Computed values

[PET-OMat-S (machine-learned potential)] Gd3Fe3AlGa2 [Amm2]: formation energy per atom = -0.21 eV per atom
[WC] SnSi5C6 [R3]: effective mass of electrons = 0.38 m_e
[rev-vdW-DF2] sulfur trioxide [P2_1/c, no. 14], under +2.25% shear between [001] and [010]: calculated band gap Eg = 5.05 eV
[HSE06] V2Cr4C3N3 [P3m1]: formation energy per atom = -0.11 eV per atom